DFT results

According to r2SCAN+rVV10 with HSE06 band edges, Ag vacancy in CsAgO in I4/mmm has a charge-state transition level (-/0) referenced to the VBM of 1.16 eV and a charge-state transition level (-/0) under the CBM of 1.58 eV. At the r2SCAN level, a CuTi₂O₂(PO₄)₂(10-2) slab in P2₁/c, monoclinic (top layer O, then O and Ti, from the bulk band edges) shows a conduction band minimum below the vacuum level of 5.64 eV. At the r2SCAN+rVV10 level, an AgGaTeS(010) slab in Cc, monoclinic (top layer GaS, then Te) shows a mean in-plane tensile surface stress of 0.6 N/m. At the r2SCAN level, an Y₅Cu₃(100) slab in P4/mmm, tetragonal (top layer half a plane of Y₂Cu₂, then Y₃Cu) shows an E_vac − EF of 3.46 eV. According to r2SCAN+U, the (001) surface of CaFeO2 in P-421m (ending in Ca over 2 O) has an outward relaxation of surface Ca atoms relative to the slab center of -0.29 angstrom. According to r2SCAN, an Y₆RuRh₅(010) slab in Cmmm, orthorhombic (top layer Y₂Rh₂, then Y₂RuRh) has an outward relaxation of surface Y atoms relative to the slab center of 0.04 angstrom and an outward relaxation of surface Rh atoms relative to the slab center of -0.23 angstrom. At the r2SCAN with HSE06 band edges level, YCuTeS in P2₁/c, monoclinic shows an n-type Fermi-level limit below the conduction band edge of 0.48 eV. According to HSE06, a CuZn₂AlS₄(101) slab in I-42m, tetragonal (top layer half a plane of Cu, then S, from the bulk band edges) has a conduction band minimum below the vacuum level of 3.25 eV.